Calculated properties

CaLaNi2In4 (space group Amm2) by r2SCAN meta-GGA => bulk modulus 68 GPa
ZnAl8 (space group I4/mmm) by r2SCAN meta-GGA => mean Bader basin volume (Zn) 17.3 Å³, mean Bader basin volume (Al) 15.6 Å³
Pb2EuSbO6 (space group R-3) by r2SCAN meta-GGA => electron density of states mass 7.5 m_e, effective density of conduction states at 300 K 5.2e+20 per cm³, distance to the next conduction band of its spin 2.70 eV, distance to the conduction bottom of the other spin 2.88 eV, hole mass 2.4 m_e, hole density of states mass 7.9 m_e
Mg4Pd2Ag3 (space group P-3m1) by r2SCAN meta-GGA => resistivity times mean free path along worst axis 9.72 ×10⁻¹⁶ Ω m²
KAgSe2 (space group C2/c) by r2SCAN+rVV10 shifted to the HSE06 gap => calculated onset above band gap 0.17 eV, onset of direct absorption at 10 per μm 2.04 eV, efficiency of an ideal solar cell 0.5 μm thick by direct absorption 24.5 %
hexagonal Mn5Si3 by r2SCAN meta-GGA => absorption of a small sphere in water (400 to 700 nm) 16 μm²/μm³, absorption of a small sphere in water (700 to 1350 nm) 5.2 μm²/μm³
HfNbSb (space group Pnma) by r2SCAN meta-GGA => volume 20.6 Å³ per atom
Pd9CuBi2 (space group P4/mmm) by r2SCAN meta-GGA => absorption of a small sphere in water (400 to 700 nm) 13 μm²/μm³, absorption of a small sphere in water (700 to 1350 nm) 3.1 μm²/μm³
Ca2ScMn6Si6 (space group I4/mmm) by r2SCAN meta-GGA => plasma frequency 1.72 eV, rms Fermi velocity 1.85 ×10⁵ m/s, resistivity times mean free path 33.4 ×10⁻¹⁶ Ω m², lowest plasma frequency 1.20 eV, highest plasma frequency 1.92 eV, resistivity times mean free path along best axis 26.9 ×10⁻¹⁶ Ω m²
Sc2Fe3Ge (space group P63/mmc) by r2SCAN meta-GGA => plasmonic quality −ε1/ε2 at 633 nm 0.07, sunlight absorbed by an opaque piece 42 %, daylight through a 10 nm film 21 %, width of hyperbolic range 0.00 eV, mean interband ε2 from 800 to 2500 nm 42
W3Pt11 (space group Amm2) by r2SCAN meta-GGA => elastic constant (C11) 476 GPa, elastic constant (C12) 199 GPa, elastic constant (C13) 218 GPa, elastic constant (C22) 485 GPa, elastic constant (C23) 220 GPa, elastic constant (C33) 454 GPa
Y8SnBi3Te4 (space group R-3m) by r2SCAN+rVV10 => reflectance (450 nm) 34 %, reflectance (550 nm) 35 %, reflectance (633 nm) 33 %, reflectance (650 nm) 33 %
La3Ga2Ge4 (space group C2/m) by r2SCAN meta-GGA => plasma frequency 3.62 eV, rms Fermi velocity 5.58 ×10⁵ m/s, resistivity times mean free path 22.2 ×10⁻¹⁶ Ω m², lowest plasma frequency 2.88 eV, highest plasma frequency 4.15 eV, resistivity times mean free path along best axis 17.6 ×10⁻¹⁶ Ω m²
YMgInAl (space group Pmmm) by r2SCAN meta-GGA => mean Bader charge (Y) 1.33 e, mean Bader charge (Mg) 1.36 e, mean Bader charge (In) -1.51 e, mean Bader charge (Al) -1.18 e
Ag2SiTe2Se (space group Cmc21) by r2SCAN+rVV10 => bulk over shear modulus 3.71, longitudinal sound speed 3.40 km/s, transverse sound speed 1.52 km/s, mean sound speed 1.71 km/s, Debye temperature 168 K, minimum lattice thermal conductivity 0.39 W/(m K)
KLiMnBr4 (space group P21/m) by r2SCAN+U+rVV10 => quadrupole coupling size (Li) 0.054 MHz, highest NQR line (Li) 0.027 MHz, field gradient Vzz (Mn) -3.99 ×10²¹ V/m², field gradient's asymmetry (Mn) 0.36, quadrupole coupling size (Mn) 31.8 MHz, highest NQR line (Mn) 9.31 MHz